Simulation summary

## tetragonal La2Au2Bi (space group P4/mbm, #127)
DFT (PBE) results
atomic volume: 28.0 A^3/atom

## monoclinic K3P7S19 (space group P2_1, #4)
r²SCAN+rVV10 results
atomic volume: 24.1 A^3/atom

## cubic Ca2Si
DFT (PBEsol) results
atomic volume: 29.7 A^3/atom

## monoclinic LaTa3WO12 (space group Pm, #6)
r2SCAN meta-GGA results
atomic volume: 14.1 A^3/atom